DFT results

Compound	Space group	System	Functional	Remark	Result
octafluorocyclobutane adsorbed on bare Ti(0001)	-	intact molecule, surface coverage 0.84 nm^-2	rev-vdW-DF2	the same calculation in r2SCAN+rVV10 missed its lab check; the program warned about an electronic state; at best metastable, as a reacted form is lower in r2SCAN+rVV10	adsorption energy E_ads (negative = exothermic) -0.24 eV
gas-phase reaction SnCl4(PH3) → SnCl4 + PH3	-	-	ωB97M-V//PBE0-D3(BJ)	not checked against measurements	reaction enthalpy for bond cleavage at 298 K 7.6 kJ mol⁻¹; reaction Gibbs energy, Δ_rG, at T = 298 K and p = 1 bar -31 kJ mol⁻¹; reaction Gibbs energy, Δ_rG, at T = 500 K and p = 1 bar -58 kJ mol⁻¹; reaction Gibbs energy, Δ_rG, at T = 700 K and p = 1 bar -85 kJ mol⁻¹
WAl5	P6322	(10-11) surface, outer planes as cut: Al/Al/W/Al at depths of 0.0/0.3/0.6/1.0 Å	r2SCAN+rVV10//rev-vdW-DF2	not checked against measurements	surface energy σ (at mid-range chemical potentials) 2.41 J/m^2
amorphous multicomponent oxide with In, Ga and Zn cations in a mole ratio of 3:1:1	-	Ga atom (with a share of the trapped electrons; neighbours O at 1.87, 1.90 and 1.91 Å; nearest metal In at 2.73 Å; 1.7 Å from the defect) at an O vacancy (charge 0; the missing O was bonded to 2 In, 1 Ga and 1 Zn; nearest metals In at 1.4 Å, Ga at 1.7 Å, Zn at 2.5 Å, In at 2.5 Å and In at 3.7 Å)	LAK ΔSCF on r2SCAN geometries	not checked against measurements; a learned potential made the glass	Ga 2p binding energy relative to the average for gallium in the defect-free film -0.56 eV
zincblende GeSi	F-43m	interstitial boron atom, modeled as ordered, charge state q = +1, no phonon scattering by electrons or holes	HSE06 (partly with r2SCAN force constants) + T-matrix and Boltzmann transport	the same calculation in r2SCAN missed its lab check on dopants that give free carriers; from a small supercell, whose images affect the defect strongly; the real, disordered material conducts heat much less well	number density of defects degrading the 300 K lattice thermal conductivity by 10% 1.1e+19 per cm³; number density of defects degrading the 300 K lattice thermal conductivity by 50% 2.4e+20 per cm³
fluorinated α-Al2O3(0001) with 10.2 F/nm²	-	top Al atom (originally bonded to 3 F and 3 O) carrying 2 CO, restructured surface, 1.37 nm² supercell	r2SCAN+rVV10	a state may be metastable; the starting site has a lower form; the surface has many rebuilt forms, and lower ones may exist	QTAIM charge of the Al atom 2.59 e; total net charge on the ligands (Bader) 0.00 e; outward shift of the Al atom -0.08 Å; shortest Al–surface bond length 1.75 Å; no. of Al-surface bonds left 4
substrate-free ZrO2 film with a thickness of 6 cation layers, cut parallel to the (010) plane of the polar Pca21 crystal	-	bulk P along [001], H2O surface density of 4 per 27 Å² on each of the two faces	r2SCAN+rVV10	this method missed its lab check	surface energy σ (mean of both faces, relative to the crystal and free H2O at 0 K) -0.97 J/m^2; integral adsorption energy per H2O, starting from the uncovered film (negative for exothermic uptake) -1.280 eV
Si(111) with a monolayer of H (one on each outermost Si atom)	-	etch step (*Si)GeF3 → *SiF + GeF2(g) (GeF2 leaving), 1.15 nm² supercell	HSE06-D3(BJ)//r2SCAN+rVV10	its k-points omit Γ, so the gap may be too wide	calculated pre-reaction bandgap of the thin slab with surface states 1.85 eV; energy of the highest occupied state of the initial slab, referenced to vacuum -6.23 eV; E_LUMO (slab, before reaction, vs. vacuum) -4.38 eV
surface reaction Rh(CH2CHCH2)2_ads → Rh(CH2CHCH2)_ads + CH2CHCH2_ads over Rh(211)	-	-	harmonic transition-state theory on optB88-vdW//rev-vdW-DF2	the same calculation in rev-vdW-DF2 missed its lab check on barriers	log10 of the rate constant of the forward reaction in s⁻¹ at 200 °C 13.0; log10 of the rate constant of the forward reaction in s⁻¹ at 300 °C 13.0; log10 of the rate constant of the forward reaction in s⁻¹ at 400 °C 13.0; log10 of the backward rate constant in site⁻¹ s⁻¹ at 300 °C and unit coverages 7.3
amorphous indium gallium oxide with an atomic In:Ga ratio of 1:1	-	O atom (bonded to 2 In and 1 Ga; 3.77 Å from the defect) at an O vacancy (charge +2; the missing O was bonded to 3 In and 1 Ga; nearest metals In at 2.2 Å, Ga at 2.3 Å, In at 2.5 Å, In at 2.6 Å and Ga at 3.8 Å)	r2SCAN	such values missed their lab check; a learned potential made the glass	¹⁷O quadrupole coupling constant (C_Q) -3.04 MHz; asymmetry η_Q of the quadrupole coupling tensor 0.15
gas-phase reaction HfBr2 → HfBr + Br	-	-	a collision-limit estimate on CCSD(T)//PBE0-D3(BJ)	not checked against measurements; spin-orbit coupling is treated only roughly	log10 k_∞ (s⁻¹), upper bound, 200 °C -34.1; log10 k_∞ (s⁻¹), upper bound, 300 °C -25.3; log10 k_∞ (s⁻¹), upper bound, 400 °C -19.1
gas-phase reaction ZrCl3(OiPr) → ZrCl3(OH) + propene	-	-	transition-state theory on ωB97M(2)//PBE0-D3(BJ)	not checked against measurements	common logarithm of the unimolecular rate coefficient in the high-pressure limit (s⁻¹), 200 °C -11.3; common logarithm of the unimolecular rate coefficient in the high-pressure limit (s⁻¹), 300 °C -6.9; common logarithm of the unimolecular rate coefficient in the high-pressure limit (s⁻¹), 400 °C -3.8
bare (110)-oriented molybdenum surface	-	ordered monolayer of the amine C18H39N (R-NH2 → RNH2*, R = octadecyl), molecules packed at 4.77 per nm², 1 to a cell	BEEF-vdW on rev-vdW-DF2 geometries	not checked against measurements	energy of reaction per attached molecule starting from the unfunctionalised substrate and the gas (negative if downhill) -1.97 eV; surface work function prior to functionalisation 4.79 eV
the aqueous oxidation of the Si-Si bond of Si(OH)3-SiH3 (a cluster model of silicon) by H2O2	-	1 further explicit water, etchant at 1 mol/L, multistep oxidation	r2SCAN-D4/SMD//B3LYP-D4	this method missed its lab check	reactant-complex free energy at 25 °C, referenced to the free reactants 19.8 kJ mol⁻¹; ΔG_TS1 vs. isolated reactants (Si–O bond making plus 2 H transfers, T = 25 °C) 91.6 kJ mol⁻¹; free energy ΔG of the reaction intermediate referenced to infinitely separated reactants (adduct, 25 °C) 49.3 kJ mol⁻¹; ΔG(TS2) vs. separated reactants (Si–O formation, Si–Si and O–O scission, H transfer, 25 °C) 49.1 kJ mol⁻¹; product-complex free energy at 25 °C, referenced to the free reactants -526.2 kJ mol⁻¹
isolated neutral V–Ag diatomic system	-	lowest-energy state found, with respect to the isolated atoms	scalar-relativistic r2SCAN	not checked against measurements	interaction energy at a separation of 0.6 Å 1006.1 eV; interaction energy at a separation of 0.7 Å 560.0 eV; interaction energy at a separation of 0.8 Å 326.2 eV
gaseous MoCl3(OEt)⁻	-	quartet, anion of: trichloro(ethoxo)molybdenum	ωB97X-D3(BJ)	-	Hirshfeld charge q(Mo) 0.49 e; lowest Cl Hirshfeld atomic charge -0.42 e; maximum Cl partial atomic charge (Hirshfeld) -0.35 e; Hirshfeld partial charge of the ethoxo group -0.33 e; Hirshfeld ρ_s(Mo) 2.50; lowest Hirshfeld spin population on a single Cl atom 0.11
amorphous SiO2 with 4.1 × 10¹⁴ Si-CH3 groups/cm²	-	etch step (*O)3Si(CH3) + HF(g) + HF(g) → (*O)3SiF + CH4(g) + HF(g) (HF replacing CH3, with a second HF as the proton's relay), reaction site: Si, initial bonds to O: 1.62, 1.64 and 1.67 Å, to C: 1.85 Å, bond broken: 1.85 Å, cell area: 1.45 nm²	r2SCAN+rVV10	not checked against measurements; one patch of a glass that a learned potential made; one site of one small amorphous model	E_coads (both molecules before reaction, negative when bound) -0.94 eV
amorphous Ga-Zn oxide (Ga:Zn = 1:1)	-	O atom (bonded to 2 Ga and 1 Zn at 1.82 to 2.04 Å), defect-free, quenched sample 1	HSE06 on r2SCAN geometries	such values missed their lab check; a learned potential made the glass	¹⁷O quadrupole coupling constant (C_Q) 5.87 MHz
amorphous indium zinc oxide with an atomic In:Zn ratio of 1:3	-	Zn atom (with a share of the trapped electrons; neighbours O at 1.85, 1.89 and 2.04 Å; nearest metal Zn at 2.61 Å; 1.92 Å from the defect) at an O vacancy (charge 0; the missing O was bonded to 1 In and 3 Zn; nearest metals Zn at 1.7 Å, In at 1.9 Å, Zn at 1.9 Å, Zn at 2.2 Å and Zn at 3.0 Å)	r2SCAN	such values missed their lab check; a learned potential made the glass; it may ionize in a larger cell; the sign means little, as η is near 1	zinc-67 quadrupolar coupling C_Q 38.4 MHz; asymmetry η_Q of the quadrupole coupling tensor 0.98
bare NiSi(010), in the setting Pnma, whose b is the shortest axis	-	reaction MoCl5 → MoCl4* + Cl*, 1.13 nm² cell	r2SCAN+rVV10	not checked against measurements; the slab has a lower form	reaction energy to the adsorbed products, relative to the separated reactants -4.76 eV
an O vacancy with added N near the interface of amorphous Al2O3 on amorphous InGa3Zn2O8	-	0.4 Å into the amorphous Al2O3 from interface 2	r2SCAN	one site in one model; includes a wider rearrangement of the stack; an unsure charge correction; the same calculation in HSE06 missed its lab check	+4/+3 CTL referenced to the VBM of amorphous InGa3Zn2O8 0.89 eV; +4/+2 CTL referenced to the VBM of amorphous InGa3Zn2O8 0.87 eV
gaseous SnHI3	-	name: hydridotriiodotin	CCSD(T)//ωB97X-D3(BJ)	not checked against measurements; probably a little low, as the bonds to iodine come out too short	vertical electron affinity 1.03 eV; anion VDE 2.81 eV
iPrOH adsorbed on bare RuO2(110)	-	intact molecule, surface coverage 0.85 nm^-2	rev-vdW-DF2	-	minimum O-Ru distance between adsorbate O and surface Ru 2.14 Å
a free-standing (101) film of 8 cation layers cut from tetragonal (P42/nmc) HfO2	-	indexed on a 3.6 × 3.6 × 5.2 Å cell, bare	r2SCAN+rVV10	not checked against measurements	⟨M–O⟩ bond length of 3-coordinated surface O atoms 2.22 Å; mean QTAIM charge of surface O with 3 nearest-neighbour cations -1.34 e; ⟨M–O⟩ bond length of 4-coordinated surface O atoms 2.19 Å; mean QTAIM charge of surface O with 4 nearest-neighbour cations -1.33 e
an isolated pair of neutral B and Hf atoms	-	lowest electronic state found, head-on collision, by centre-of-mass energy	scalar-relativistic MP2	not checked against measurements	r_min(E = 1000 eV) 0.4116 Å; r_min(E = 3000 eV) 0.2683 Å
(3 NH2 + 1 NH3) per 4 top Al atoms on AlN(0001)	-	reaction Mo(MeCp)(CO)2(NO) → Mo(MeCp)(CO)(NO)* + CO (Mo(MeCp)(CO)2(NO) = dicarbonyl(methylcyclopentadienyl)(nitrosyl)molybdenum), 1.00 nm² surface unit cell	r2SCAN+rVV10	the polar slab has an unscreened field	d_Mo-N (new bond, product state) 2.41 Å
an isolated pair of neutral Sc and Mo atoms	-	lowest electronic state found, relative to the separate atoms	scalar-relativistic r2SCAN	not checked against measurements	interaction energy at a separation of 0.6 Å 875.4 eV; interaction energy at a separation of 0.7 Å 521.0 eV; interaction energy at a separation of 0.8 Å 305.2 eV; interaction energy at a separation of 0.9 Å 181.2 eV; interaction energy at a separation of 1 Å 111.0 eV; interaction energy at a separation of 1.1 Å 68.59 eV
low-density a-InGaZnO4 model with ρ = 4.75 g·cm⁻³	-	O atom (bonded to 2 In and 1 Ga at 1.86 to 2.09 Å), quenched sample no. 2, free of defects	r2SCAN	such values missed their lab check; a learned potential made the glass	¹⁷O quadrupole coupling constant (C_Q) 4.35 MHz; asymmetry η_Q of the quadrupole coupling tensor 0.37
gaseous Ta(vinyl)Cl4⁻	-	doublet, anion of: tetrachloro(vinyl)tantalum	ωB97X-D3(BJ)	-	Hirshfeld charge q(Ta) 0.44 e; vinyl ligand charge (Hirshfeld) -0.29 e; lowest Cl Hirshfeld atomic charge -0.34 e; maximum Cl partial atomic charge (Hirshfeld) -0.25 e; Hirshfeld ρ_s(Ta) 0.75; Hirshfeld spin population of the vinyl group 0.09
amorphous indium gallium oxide with an atomic In:Ga ratio of 1:5	-	O atom (bonded to 3 Ga at 1.80 to 1.93 Å), quenched sample no. 1, free of defects	r2SCAN	such values missed their lab check; a learned potential made the glass; the sign means little, as η is near 1	¹⁷O quadrupole coupling constant (C_Q) -5.23 MHz; asymmetry η_Q of the quadrupole coupling tensor 0.93
5-layer stack of MoS2 in AbA CaC BcB CaC AbA stacking	-	stacking listed bottom to top, anions in uppercase	optB86b-vdW	not checked against measurements	difference in mean electrostatic potential at the atomic sites (layer 2 minus layer 1, counted from the bottom) 66.8 mV; difference in mean electrostatic potential at the atomic sites (layer 3 minus layer 2, counted from the bottom) 58.5 mV; difference in mean electrostatic potential at the atomic sites (layer 4 minus layer 3, counted from the bottom) -58.5 mV; difference in mean electrostatic potential at the atomic sites (layer 5 minus layer 4, counted from the bottom) -66.8 mV
monoclinic (P21/c) Hf0.5Zr0.5O2 with Ta on 6.25% of cation sites and N on 3.12% of anion sites	-	unstressed, disorder represented by a single Hf15Zr15Ta2O62N2 quasirandom cell	PBEsol	not checked against measurements	one third of the trace of the optical dielectric tensor 5.30